LiGaO2 [Pnma]; r2SCAN+rVV10; formation energy per atom -2.2 eV per atom
trigonal C3 Cl2 Sc1 Zr3 [P3m1]; r2SCAN; formation energy per atom -1.4 eV per atom
triclinic Bi13 O24 Tm3 [P1]; r2SCAN; formation energy per atom -1.8 eV per atom
orthorhombic B1 Cu1 Pt2 [Immm]; r2SCAN; formation energy per atom -0.3 eV per atom
Be2BO2(BO3) [Ima2]; r2SCAN; formation energy per atom -2.8 eV per atom
Ta3RhGe2C [Fd-3m]; PBEsol; formation energy per atom -0.6 eV per atom
rhombohedral Al3 Fe1 Zr2 [R-3m]; r2SCAN; formation energy per atom -0.5 eV per atom
CsTa3Te2S4 [Amm2]; r2SCAN; formation energy per atom -1.1 eV per atom